Simulation summary

Formula  Symmetry  System  Method  Result
Mg2TiO4  P-3m1  +4.5% shear strain between [1-100] and [0001]  HSE06  calculated minimum direct energy gap 6.044 eV
rhombohedral ordered Mg₀.₂Cd₀.₈Se  R3m, No. 160  -  LDA  E_f -0.7 eV/atom
trigonal HgAu₂ZnGa  P3m1, No. 156  -  HSE03  mean density of states in a window of roughly ±0.2 eV centred on EF 0.242 states/eV per atom
tetragonal PtPd₂Mg  P4/mmm, No. 123  -  r2SCAN  stiffness matrix element C13 145.9 GPa; stiffness matrix element C33 208.7 GPa; stiffness matrix element C44 81.30 GPa; ν_VRH 0.351; longitudinal sound velocity vl (polycrystalline) 4.468 km s⁻¹; isotropic aggregate VS 2.142 km s⁻¹